Simulation summary

Crystal & Space group & Functional & Calculated bandgap energy [eV] \\
\hline
RuAg4O5 & P-1 & r2SCAN & 0.1 \\